Computed values

thionyl difluoride (SOF₂) (Pca2₁) | PET-OMAD-S+D3(BJ) (machine-learned potential) | lowest optical phonon frequency at Γ (imaginary shown as negative) 25.30 1/cm
MgNa₂BrClI₂ (Immm) | DFT-PBEsol | lowest optical phonon frequency at Γ (imaginary shown as negative) -64.29 1/cm | average electronic part of the relative permittivity 3.429 | zero-frequency electronic refractive index (directional average) 1.852
Na2CdZn3AlGaS8 (P1), on the lattice of Ag2CdZn3AlGaS8 | DFT (r2SCAN) | lowest optical phonon frequency at Γ (imaginary shown as negative) 51.13 1/cm | average electronic part of the relative permittivity 4.677 | zero-frequency electronic refractive index (directional average) 2.163
ordered Ga₀.₇₅Al₀.₂₅As₀.₅P₀.₅ (Pmm2) | DFT (r2SCAN) | lowest optical phonon frequency at Γ (imaginary shown as negative) 74.36 1/cm | average κ_L at 300 K 35.81 W/(m K) | mean κ_lat of the monoisotopic crystal at T = 300 K 36.65 W/(m K)
Ba2Sr2P2O (I4/mmm) | PBEsol+D3(BJ) | lowest optical phonon frequency at Γ (imaginary shown as negative) 45.91 1/cm
KLi2PS4 (I-42m), on the lattice of KLi2AsS4 | hybrid DFT (HSE06) | lowest optical phonon frequency at Γ (imaginary shown as negative) 87.17 1/cm
NiAlGe (F-43m), at 4 GPa | PET-OMAD-S (machine-learned potential) | lowest optical phonon frequency at Γ (imaginary shown as negative) 225.6 1/cm
TiSn3S3Se5 (P3m1), +1.6% uniaxial strain along [1-100] | rVV10 | lowest optical phonon frequency at Γ (imaginary shown as negative) 15.33 1/cm
VMoS₄ (P6̄m2) | r2SCAN+rVV10 | lowest optical phonon frequency at Γ (imaginary shown as negative) 31.45 1/cm
Zr₂Ti (P6/mmm) | hybrid DFT (HSE06) | lowest optical phonon frequency at Γ (imaginary shown as negative) 112.4 1/cm
Mg₂HgS₂Se (R3m) | DFT-PBEsol | lowest optical phonon frequency at Γ (imaginary shown as negative) 33.74 1/cm
SbRh₃ (Pm3̄m), ε_biax = -2.4% in the (001) plane | hybrid DFT (HSE06) | lowest optical phonon frequency at Γ (imaginary shown as negative) 121.0 1/cm
B₄P₂AsSb (P4̄m2) | PET-MAD-S 1.6 (machine-learned potential) | lowest optical phonon frequency at Γ (imaginary shown as negative) 129.7 1/cm
Cu₂CdBaP₂ (P3̄m1), cell parameters taken from BaMgCu₂P₂ | DFT-PBEsol | lowest optical phonon frequency at Γ (imaginary shown as negative) 90.05 1/cm
In₅N₂As₃ (R3m), external pressure of 3 GPa | DFT-PBEsol | lowest optical phonon frequency at Γ (imaginary shown as negative) 24.60 1/cm
AlCu₂Ti (Fm3̄m) | hybrid DFT (HSE06) | lowest optical phonon frequency at Γ (imaginary shown as negative) 146.4 1/cm